Simulation summary

Formula  Functional  Remark  Activation barrier from the adsorbed reactant [eV]  Energy of the transition state relative to the gas-phase reactant [eV]
surface reaction N2O_ads → NO_ads + N_ads on single-crystal Ru(0001)  r²SCAN+rVV10//rev-vdW-DF2  the same calculation in rev-vdW-DF2 missed its lab check  0.10  -1.37
surface reaction AlHBr2_ads → AlBr2_ads + H_ads on single-crystal Mo(110)  optB88-vdW//rev-vdW-DF2  the same calculation in rev-vdW-DF2 missed its lab check  0.11  -2.75